La2Rh4SnGe3 in P-4m2
functional: r2SCAN
hyperbolic window width: 0.00 eV
avg. Im ε_inter for λ from 800 to 2500 nm: 37

tetragonal intermetallic MoNiPt2 in No. 139
functional: r2SCAN
mean atomic spin moment of molybdenum including its induced spin density: 0.37 Bohr magnetons

tetragonal sodium aluminum telluride (NaAlTe2) in No. 122
functional: r2SCAN + SOC
valence-band spin splitting: 10 meV
VB spin-splitting coefficient α: 0.26 eV Å
CB spin splitting: 0.00 meV

trigonal thallium lead iron fluoride (TlPbFeF6) in No. 143
functional: r2SCAN+U
in-plane (ab) hole effective mass: 3.0 m0
hole effective mass along the c axis: 6.3 m0

TbBr2Cl in C2/m
functional: r2SCAN+rVV10
hole density-of-states effective mass: 2.5 m0
hole effective density of states (Nv) at 300 K: 9.8e+19 cm^-3
energy separation between the two highest valence bands: 0.15 eV

Na5TlSn3 in P21/c
functional: r2SCAN
energy separation between the two highest valence bands: 0.00 eV

monoclinic intermetallic Hf3Zn2Ga4 in No. 12
functional: r2SCAN
electric field gradient Vzz at Zn: 3.02 ×10²¹ V/m²
EFG asymmetry parameter η at the Zn site: 0.11
size of the Zn NMR quadrupolar coupling CQ: 8.92 MHz
position of the highest-frequency peak in the zinc NQR spectrum: 2.67 MHz

monoclinic ordered LaI0.5Cl2.5 in No. 6
functional: r2SCAN+rVV10
electron DOS mass mde: 22 m0
CB effective density of states at 300 K: 2.6e+21 cm^-3
ΔE to next CB: 0.00 eV
mh: 2.9 m0
hole density-of-states effective mass: 3.6 m0
hole effective density of states (Nv) at 300 K: 1.7e+20 cm^-3

monoclinic potassium erbium neptunium selenide (K2Er2NpSe6) in No. 12
functional: r2SCAN+rVV10
me*[100]: 3.5 m0
electron effective mass along b: 5.0 m0

Ba2Ir2In3 in C2/m
functional: r2SCAN
occupation n_5p per Ba atom: 5.9
Ba 5p-band center vs. EF (occupied states): -13.76 eV
occupation n_5d per Ir atom: 8.4
Ir 5d-band center vs. EF (occupied states): -2.03 eV
occupation n_5s per In atom: 1.3
In 5s-band center vs. EF (occupied states): -5.75 eV

Yb3BiRu4O14 in R-3m
functional: r2SCAN
μ_0M_s: 0.029 T
spin polarization at EF: -17 %

KBiMgF6 in P-31c
functional: r2SCAN
electron DOS mass mde: 1.4 m0
CB effective density of states at 300 K: 4.3e+19 cm^-3
ΔE to next CB: 0.23 eV
mh: 11 m0
hole density-of-states effective mass: 23 m0
hole effective density of states (Nv) at 300 K: 2.7e+21 cm^-3

tetragonal intermetallic Co4NiRhIr2 in No. 123
functional: r2SCAN
Fermi-level density of states g(EF) in the presence of SOC: 0.78 per eV per atom
E_coh with spin-orbit coupling: 5.10 eV atom⁻¹

triclinic C12H14O3 in No. 2
functional: r2SCAN+rVV10
V/N: 8.7 Å^3/atom

cubic Cs2Pb2(CO3)3 in No. 199
functional: r2SCAN
ΔEf: -1.66 eV atom⁻¹

C14H10BrNS in P-1
functional: HSE06
calculated Eg^dir: 4.23 eV
calculated band-gap energy (incl. SOC): 4.22 eV

orthorhombic intermetallic LaYPdGa in No. 38
functional: r2SCAN
L* value: 75
a* value: 4
CIELAB b* (+ yellow, − blue): 4
C* (CIELAB color): 6

orthorhombic Na2SrAl4Si4O16 in No. 45
functional: r2SCAN
size of the Sr NMR quadrupolar coupling CQ: 36.3 MHz
position of the highest-frequency peak in the strontium NQR spectrum: 6.04 MHz

triclinic Rb4SnSiSe6 in No. 1
functional: r2SCAN+rVV10
mean atoms-in-molecules (AIM) charge on Rb: 0.82 e
mean atoms-in-molecules (AIM) charge on Sn: 1.25 e
mean atoms-in-molecules (AIM) charge on Si: 2.20 e
mean atoms-in-molecules (AIM) charge on Se: -1.12 e

cubic intermetallic Sc4RhIn12 in No. 229
functional: r2SCAN
electric field gradient Vzz at Sc: 1.68 ×10²¹ V/m²
EFG asymmetry parameter η at the Sc site: 0.00
size of the Sc NMR quadrupolar coupling CQ: 8.93 MHz
position of the highest-frequency peak in the scandium NQR spectrum: 1.91 MHz
electric field gradient Vzz at Rh: 0.00 ×10²¹ V/m²

hexagonal lutetium cobalt phosphide (Lu2Co12P7) in No. 174
functional: r2SCAN
calculated bandgap energy: 0.00 eV

tetragonal strontium manganese rhodium germanide (Sr2MnRh4Ge3) in No. 115
functional: r2SCAN
worst-axis ρ0λ: 29.7 ×10⁻¹⁶ Ω m²

hexagonal scandium platinum gallium germanide (Sc3PtGa3Ge2) in No. 189
functional: r2SCAN
shear modulus μ: 44.1 GPa
E: 116 GPa
Poisson's ratio (μ): 0.32
mass density: 7.24 g/cm³
bulk modulus (K): 106 GPa
universal anisotropy index A^U: 1.8

monoclinic calcium vanadium oxide (CaV4O6) in No. 11
functional: r2SCAN+U shifted to the HSE06 gap
RI (long-wavelength limit): 3.22
clamped-ion dielectric permittivity ε(∞): 10.4
long-wavelength birefringence: 1.757
birefringence at a wavelength of 589 nm: 1.951
direct-transition absorption onset at α = 1 × 10⁴ cm⁻¹: 0.68 eV
calculated absorption onset relative to the band gap: 0.18 eV

orthorhombic ordered CdTe0.25Se0.75 in No. 25
functional: r2SCAN+rVV10
average volume of cadmium atoms by Bader partitioning: 22.8 Å³
average volume of tellurium atoms by Bader partitioning: 42.9 Å³
average volume of selenium atoms by Bader partitioning: 35.0 Å³

tetragonal yttrium rhodium palladium germanide (Y2RhPd3Ge4) in No. 115
functional: r2SCAN
reflectance at a wavelength of 450 nm: 47 %
reflectance at a wavelength of 550 nm: 51 %
reflectance at a wavelength of 633 nm: 57 %
reflectance at a wavelength of 650 nm: 58 %

monoclinic SrSb2O4 in No. 12, 121Sb Mössbauer effect
functional: r2SCAN+rVV10
average Mössbauer isomer shift (IS) referenced to InSb: -2.34 mm/s

K2PbThS4 in P2/m
functional: r2SCAN+rVV10
energy separation between the two highest valence bands: 0.73 eV

Li2CdMoF8 in C2/m
functional: r2SCAN+U shifted to the HSE06 gap
calculated absorption onset relative to the band gap: 2.62 eV
direct-transition absorption onset at α = 10 × 10⁴ cm⁻¹: 5.58 eV
direct optical absorption coefficient α at λ = 589 nm: 0.00 per μm
limiting efficiency of a 0.5-micrometre-thick solar cell based on the direct absorption spectrum: 0.4 %

monoclinic sodium strontium thorium telluride (Na2SrThTe4) in No. 10
functional: r2SCAN+rVV10
electron DOS mass mde: 0.91 m0
CB effective density of states at 300 K: 2.2e+19 cm^-3
ΔE to next CB: 0.84 eV
mh: 1.2 m0
hole density-of-states effective mass: 3.5 m0
hole effective density of states (Nv) at 300 K: 1.6e+20 cm^-3

tetragonal copper cadmium tin telluride (Cu2CdSnTe4) in No. 121
functional: r2SCAN+rVV10
incompressibility: 52 GPa

tetragonal scandium rhodium copper silicide (Sc2Rh5CuSi2) in No. 127
functional: r2SCAN
reflectance at a wavelength of 450 nm: 47 %
reflectance at a wavelength of 550 nm: 57 %
reflectance at a wavelength of 633 nm: 61 %
reflectance at a wavelength of 650 nm: 61 %